DFT-HSE06 gives Rb2NaZrOF5 in I4mm a computed band gap of 6.87 eV. DFT-r2SCAN predicts that Hf2Zr3MoN6 in P-62m has a N(E) within ~0.4 eV of EF of 0.354 states/eV per atom. DFT-r2SCAN predicts that BeCu2BrCl3 in Cm (-1.6% isotropic strain within the (010) plane) (remark: without LO-TO splitting) has a highest-frequency Γ mode without LO–TO splitting of 541 cm⁻¹. DFT-HSE06 gives CuGaAl in F-43m an average volume per atom of 15.9 Å³/atom. rVV10 predicts that Sr2CdBr6 in P-31m (under an applied pressure of 1.5 GPa) (remark: without LO-TO splitting) has a highest-frequency Γ mode without LO–TO splitting of 165 cm⁻¹. DFT (LDA) predicts that V4MoC4 in I4/m (remark: doubtful: it includes the strain energy of another functional's geometry) has a ΔHf of -0.55 eV per atom. DFT-PBEsol gives ScPdGaAl4 in P4/mmm a ΔHf of -0.54 eV per atom. rigid-ion Morse (force field) predicts that Mg2ZrO4 in Pbam has a shear modulus (VRH average) of 63.35 GPa, a polycrystalline Young's modulus (Hill) of 165.6 GPa, a Poisson's ratio (Voigt–Reuss–Hill average) of 0.307, a polycrystalline longitudinal sound velocity of 7.394 km s⁻¹, a transverse wave speed cT in a polycrystalline solid of 3.901 km s⁻¹ and an elastic-constant Debye temperature TD of 573.3 K.